| crystal | symmetry | case | functional | result | experimental value |
|---|---|---|---|---|---|
| tetragonal CoTi$_{3}$Cu$_{4}$ | P4mm, #99 | - | GGA-PBEsol | R at 589 nm 62.69 %; n at 589 nm 2.672; k at 589 nm 3.894; n at 193 nm 1.067; k at 193 nm 1.987 | - |
| orthorhombic perovskite LaInO$_{3}$ | - | +1.2% biaxial strain in the (001) plane | r²SCAN | longest La–X distance (X = first-shell neighbor) 2.989 Å; lattice strain Δd/d$_{0}$ of the (001) planes -1.205 % | - |
| orthorhombic Ti$_{3}$MoAl$_{2}$ | Cmmm, #65 | +3% biaxial strain in the (100) plane | GGA-PBEsol | average volume per atom 16.3 A^3/atom | - |
| orthorhombic Rh$_{5}$Pt | Cmmm, #65 | - | AM05 | D(E) averaged from about 0.2 eV below to about 0.2 eV above E$_{F}$ 1.456 states/eV per atom | - |
| KZnP | P-6m2 | on the lattice of RbZnP | r²SCAN | elastic stiffness coefficient c$_{33}$ 44.45 GPa; elastic stiffness coefficient c$_{44}$ 9.98 GPa; isotropic Poisson ratio (VRH) 0.210; speed of sound (longitudinal, polycrystalline) 4.633 km/s; polycrystalline transverse sound velocity 2.807 km/s; Debye temperature (elastic) 311.3 K | - |
| Li2SnO3 | Cmc21 | - | r²SCAN | mass density 4.217 g/cm3; mean nearest-neighbour distance 1.937 Å; cell length a 9.993 Å; lattice constant b 5.591 Å; c 5.091 Å; average of the 4 shortest interatomic distances from the Sn site 1.974 Å | Li2SnO3 (β, C2/c): density = 4.98 g/cm³ (single crystal, X-ray density, X-ray diffraction) |
| rhombohedral C$_{2}$GeSi | R3m, #160 | -2% biaxial strain in the (0001) plane | rev-vdW-DF2 | average volume per atom 11.7 A^3/atom | - |
| hexagonal Sn$_{6}$Se$_{5}$S | P$\bar{6}$2m, #189 | - | MACE-MPA-0 (machine-learned potential) | lowest zone-centre optic mode frequency (negative when imaginary) -69.92 cm⁻¹ | - |